Computed values

| crystal | symmetry | system | functional | result |
|---|---|---|---|---|
| intermetallic Co3Ir5 | C2/c | Rh in dilute solid solution | r2SCAN | Rh solution enthalpy -0.08 eV; rhodium solution energy E_sol at saturation 0.03 eV; V(cell with one Rh solute) − V(pristine cell) -0.5 Å^3 |
| β-tungsten monoboride | - | Rh in dilute solid solution | r2SCAN | Rh solution enthalpy 0.26 eV; rhodium solution energy E_sol at saturation 0.76 eV; V(cell with one Rh solute) − V(pristine cell) -0.3 Å^3 |
| FeCo4Ga | C2/m | dilute Rh solute | r2SCAN | Rh solution enthalpy -0.19 eV; rhodium solution energy E_sol at saturation 0.75 eV; V(cell with one Rh solute) − V(pristine cell) 4.1 Å^3 |
| Y3Ge5 (yttrium germanide) | Fdd2 | Rh in dilute solid solution | r2SCAN | Rh solution enthalpy -0.64 eV; rhodium solution energy E_sol at saturation 1.03 eV; V(cell with one Rh solute) − V(pristine cell) 4.6 Å^3 |
| TaV2C2 (tantalum vanadium carbide) | R-3m | Rh in dilute solid solution | r2SCAN | Rh solution enthalpy 0.69 eV; rhodium solution energy E_sol at saturation 1.38 eV; V(cell with one Rh solute) − V(pristine cell) 9.7 Å^3 |
| Ta5Au | Cmmm | dilute Rh solute | r2SCAN | Rh solution enthalpy -1.37 eV; rhodium solution energy E_sol at saturation 0.03 eV; V(cell with one Rh solute) − V(pristine cell) -3.3 Å^3 |
| Hf5ZrN5 (hafnium zirconium nitride) | C2/m | Rh in dilute solid solution | r2SCAN | Rh solution enthalpy 1.97 eV; rhodium solution energy E_sol at saturation 3.57 eV; V(cell with one Rh solute) − V(pristine cell) -2.2 Å^3 |
| Mo4N3 (molybdenum nitride) | Imm2 | Rh in dilute solid solution | r2SCAN | Rh solution enthalpy 1.01 eV; rhodium solution energy E_sol at saturation 1.39 eV; V(cell with one Rh solute) − V(pristine cell) 0.2 Å^3 |
| HfZr5N5 (hafnium zirconium nitride) | C2/m | Rh in dilute solid solution | r2SCAN | Rh solution enthalpy 2.08 eV; rhodium solution energy E_sol at saturation 3.72 eV; V(cell with one Rh solute) − V(pristine cell) 16.6 Å^3 |
| NbGe (niobium germanide) | P213 | Rh in dilute solid solution | r2SCAN | Rh solution enthalpy -0.55 eV; rhodium solution energy E_sol at saturation 0.55 eV; V(cell with one Rh solute) − V(pristine cell) -5.1 Å^3 |
| C54 titanium disilicide | - | Rh in dilute solid solution | r2SCAN | Rh solution enthalpy -1.01 eV; rhodium solution energy E_sol at saturation 0.71 eV; V(cell with one Rh solute) − V(pristine cell) -4.0 Å^3; Rh–vacancy binding energy 0.66 eV |
| Ti4C3 (titanium carbide) | C2/m | Rh in dilute solid solution | PBEsol | Rh solution enthalpy 1.45 eV; rhodium solution energy E_sol at saturation 2.61 eV; V(cell with one Rh solute) − V(pristine cell) -0.7 Å^3 |